Simulation summary

compound, space group, system, functional, result
Rb4HfTe4, I-42m, "(110) surface, 10.5 Å film", N12, electron affinity 1.72 eV
barium zinc oxide Ba2ZnO3, C2/c, "Fe dopant on a Zn site, 1 of 4 replaced", TM, net spin moment of the cell 3.996 μB; largest spin moment on one atom 3.334 μB